Calculated properties

## CsKSe2 (Pmmn)
r2SCAN+rVV10 results
E_f: -1.10 eV atom⁻¹

## terbium cobalt phosphide TbCoP (P6₃/mmc), non-spin-polarized
r2SCAN results
E_f: -1.09 eV atom⁻¹

## zinc nickel manganese oxide Zn₅Ni₂₄MnO₃₀ (C2/m)
r2SCAN+U results
E_f: -1.31 eV atom⁻¹

## gadolinium bismuth oxide GdBiO₃ (R3̄)
r2SCAN results
E_f: -2.45 eV atom⁻¹

## Ba₅CuO(PO₄)₃ (P6₃/m)
HSE06 results
E_f: -2.83 eV atom⁻¹

## PbMg₃O₂(BO₃)₂ (P2₁/c), non-spin-polarized
r2SCAN+rVV10 results
E_f: -2.52 eV atom⁻¹

## BaY₂Pd₃ intermetallic (P4/mmm)
r2SCAN results
E_f: -0.77 eV atom⁻¹

## yttrium iron silicide Y₂₄FeSi₇ (Pm)
r2SCAN results
E_f: -0.42 eV atom⁻¹